{"formula": "CaZnGeO4", "sg": "Cmcm", "case": "at 600 K", "xc": "r2SCAN", "frequency below which phonons contribute 50% of κ_L in 100 nm grains [cm^-1]": 83, "frequency below which phonons contribute 90% of κ_L in 100 nm grains [cm^-1]": 220}
{"formula": "RhTaO4", "sg": "I4_1md, tetragonal", "case": "absolute temperature 600 K", "xc": "r2SCAN", "frequency below which phonons contribute 50% of κ_L in 100 nm grains [cm^-1]": 107, "frequency below which phonons contribute 90% of κ_L in 100 nm grains [cm^-1]": 269}
{"formula": "stannic selenide (SnSe2)", "sg": "Fd-3m, cubic", "case": "absolute temperature 600 K", "xc": "r2SCAN+rVV10", "frequency below which phonons contribute 50% of κ_L in 100 nm grains [cm^-1]": 41, "frequency below which phonons contribute 90% of κ_L in 100 nm grains [cm^-1]": 134}
{"formula": "BiInTeO6", "sg": "P-31c", "case": "at 600 K", "xc": "r2SCAN", "frequency below which phonons contribute 50% of κ_L in 100 nm grains [cm^-1]": 60, "frequency below which phonons contribute 90% of κ_L in 100 nm grains [cm^-1]": 420}